Simulation summary

Within MS2, the neutral point defect C$_\text{i}$ in HfSiC$_2$ (space group R3m, rhombohedral) (under +2.25% of biaxial strain in the (0001) plane (on the ordered crystal's own axes), 28-atom cell, from the pure elements) (remark: doubtful: it includes the strain energy of another functional's geometry) is found to have a defect formation energy of 1.35 eV.

A nanosheet of gallium(II) selenide was studied in LDA, where its calculated band gap equals 1.63 eV.

a (100)-oriented PtNiSi surface (space group I$\bar{4}$m2, tetragonal) (7.8 Å film) was studied in PBEsol, where its mean distance to the nearest neighbour equals 2.336 Å, its distance between the film's outermost nuclei equals 5.928 Å and its shortest distance between two atoms equals 2.311 Å.

Within r²SCAN, NaLiTaNbO6 (space group C2) (remark: doubtful: it includes the strain energy of another functional's geometry) is found to have an energy of formation of -2.83 eV/atom.

Within PET-OMAD-S (machine-learned potential), Ga$_6$P$_3$Sb$_2$As (space group C2, monoclinic) is found to have a volume of 23.1 Å³/atom.

Within PBEsol, Cu substituting for Zn in ZnN2H4Se (space group P21) (1 in 4) is found to have a substitution energy of 1.70 eV.

TiNb2CN2 (space group I4mm) was studied in PBE, where its density of states within about 0.4 eV of the Fermi level equals 0.417 states/eV per atom.

Sn2AuAg4In5 (space group Cm) was studied in PBE, where its density of states within about 0.4 eV of the Fermi level equals 0.413 states/eV per atom.